We ran LAK on r2SCAN geometries on an O atom (bonded to 1 In, 1 Ga and 2 Zn at 1.94 to 2.11 Å) in amorphous In-Ga-Zn oxide (In:Ga:Zn = 4:1:1) (defect-free, quenched sample 6) (remark: such values missed their lab check; a learned potential made the glass; the sign means little, as η is near 1) and found that its NQCC C_Q for ¹⁷O is 1.49 MHz.
We ran rev-vdW-DF2 on adsorbed SiFN(CH3)2 on the silicon-terminated (210) surface of HfSi (indexed with b < c < a) (remark: this method missed its lab check) and found that its formation energy, gas references CH4, NH3, SiH4, HF and H2 is -1.06 eV.
When Al(CH3)/Rh(100) (1.16 nm² cell) is calculated with rev-vdW-DF2 (remark: not checked against measurements; at best metastable in rev-vdW-DF2; a forced packing, past saturation), the adlayer formation energy per adsorbate at 11.2/nm², with bulk Al, gaseous CH4 and gaseous H2 as reference states is -1.18 eV and the adlayer formation energy per adsorbate at 12.0/nm², with bulk Al, gaseous CH4 and gaseous H2 as reference states is -0.85 eV.
We ran r2SCAN+rVV10 on a single Co adatom on the Al(111) surface alloy with 25 at.% In in the outermost layer (remark: this method missed its lab check on metal adatoms; functionals disagree on its spin; the added element's arrangement is assumed; one such structure, met by chance) and found that its adsorption energy relative to the gas-phase atom after incorporation into or restructuring of the surface is -5.192 eV.
When HN(CH3)2 on Al/Cu-terminated η2-CuAl(001) (axis setting b < c < a) is calculated with rev-vdW-DF2 (remark: this method missed its lab check on binding energies), the adsorption free energy in the harmonic approximation at 200 °C and 10 Pa is -0.09 eV, the adsorption free energy in the harmonic approximation at 300 °C and 10 Pa is 0.16 eV and the adsorption free energy in the harmonic approximation at 400 °C and 10 Pa is 0.41 eV.
We ran binary-encounter-Bethe (BEB) theory on Hartree-Fock orbitals with an ωB97M-V threshold on gaseous ScCl2(OSiMe3) (name: dichloro(trimethylsiloxo)scandium) (remark: not checked against measurements) and found that its total ionisation cross section σ_ion for 12 eV electrons is 0.379 Å², its total ionisation cross section σ_ion for 15 eV electrons is 2.40 Å², its total ionisation cross section σ_ion for 20 eV electrons is 7.75 Å², its total ionisation cross section σ_ion for 30 eV electrons is 15.0 Å², its total ionisation cross section σ_ion for 50 eV electrons is 20.8 Å² and its total ionisation cross section σ_ion for 70 eV electrons is 22.1 Å².
When an O atom (bonded to 3 Ga and 1 Zn; 2.91 Å from the defect) at interstitial H (charge -1; as H on metal; nearest metals Ga at 1.5 Å, Ga at 2.6 Å, Ga at 2.8 Å, Ga at 3.4 Å and Zn at 3.4 Å) in amorphous oxide with a metal composition of In:Ga:Zn = 1:2:1 is calculated with LAK on r2SCAN geometries (remark: such values missed their lab check; a learned potential made the glass; usually not the lowest form at this charge; includes a lasting rearrangement of the glass), the NQCC C_Q for ¹⁷O is 2.81 MHz.
When HCOOH adsorbed on a (111) iridium surface already carrying 1.2 ethylcyclopentadienyl ligands per square nanometer (1.61 nm² cell) is calculated with RPBE//rev-vdW-DF2 (remark: the same calculation in rev-vdW-DF2 missed its lab check on clean surfaces; the clean surface's cell may differ in width), the ΔΔE_ads vs. clean surface (positive = weaker binding) is 0.24 eV.